Compound  Space group  System  Method  Remark  Result  measured
MoTiN2  No. 164  (10-10) facet, slab thickness = 9.8 Å  DFT (LDA)  -  electronic DOS in a window of about ±0.2 eV centered on the Fermi energy 0.442 states/eV per atom  -
platinum disulfide (PtS2)  No. 164  -  rVV10  doubtful: it includes the strain energy of another functional's geometry  ΔEf -0.45 eV atom⁻¹  formation enthalpy -108.8 kJ/mol